First-principles data

RuIrCuNi (space group P4mm); SevenNet-l3i5 (machine-learned potential); bulk modulus B0 242 GPa
TaSiC2 (space group P3m1); PET-MAD-S 1.6 (machine-learned potential); bulk modulus B0 209 GPa
Zn3HgS3Se (space group Pm); Stillinger-Weber (force field); bulk modulus B0 75 GPa
TaMo5N6 (space group Cm); PET-OMat-S (machine-learned potential); bulk modulus B0 351 GPa
Sc4InAlN6 (space group Cm); PET-OMAD-S (machine-learned potential); bulk modulus B0 205 GPa
Li2ZrWO6 (space group P4/m); PBEsol; bulk modulus B0 143 GPa
Hf3Si3N8 (space group P-6); MACE-MPA-0 (machine-learned potential); bulk modulus B0 140 GPa
Ga3As2Sb (space group P3m1), on the lattice of In3As2Sb; PBEsol; bulk modulus B0 19 GPa
CsCl-type AgLi (space group Pm-3m); PBE; bulk modulus B0 43 GPa
rhombohedral tungsten disulphide; GFN1-xTB (tight binding); bulk modulus B0 62 GPa; vs measured: WS2 (P63/mmc): bulk modulus 61 GPa
KSnF3 (space group Pm-3m); SevenNet-l3i5 (machine-learned potential); bulk modulus B0 42 GPa
Zn2HfSnO6 (space group R3); PBEsol; bulk modulus B0 185 GPa
Co2PtNi (space group Cmmm); MACE-MPA-0 (machine-learned potential); bulk modulus B0 221 GPa
ordered GaP0.5Sb0.5 (space group P-4m2), constrained to the Ga2AsSb lattice; PBEsol; bulk modulus B0 48 GPa
Y3InP4 (space group Pm-3m); LDA; bulk modulus B0 93 GPa
HYO2 (space group Pmn2_1); PBE; bulk modulus B0 99 GPa
beryllium (space group P6_3/mmc); PBEsol; bulk modulus B0 124 GPa; vs measured: bulk modulus 119 GPa (isothermal)
Mg4N (space group Pm-3m); revPBE; bulk modulus B0 60 GPa
Mn2YNbO6 (space group Cc); MACE-MPA-0 (machine-learned potential); bulk modulus B0 102 GPa
Ca2HfSnO6 (space group C2/m); SevenNet-0+D3(BJ) (machine-learned potential); bulk modulus B0 156 GPa
V5CN4 (space group I4/m); PET-OMat-S (machine-learned potential); bulk modulus B0 296 GPa
fcc palladium; PW91; bulk modulus B0 169 GPa; vs measured: bulk modulus 176 GPa (polycrystal)
LiAlMn4Se8 (space group F-43m); SevenNet-l3i5 (machine-learned potential) (remark: not the ground state); bulk modulus B0 57 GPa
rock-salt indium monoselenide; PBE+D3(BJ); bulk modulus B0 56 GPa; vs measured: bulk modulus 51.2 GPa (rock-salt, high-pressure phase, equation of state extrapolated to zero pressure, powder XRD)